Simulation summary

When a thin film exposing the (11-20) face of InMg2N (about 8 Å thick (on the ordered crystal's own axes), with Tl for the outermost In) is calculated with EV93, the WF is 3.24 eV.

When the (100) face of Mo8Ti in C2/m (12.0 Å film) is calculated with SG4, the WF is 3.89 eV.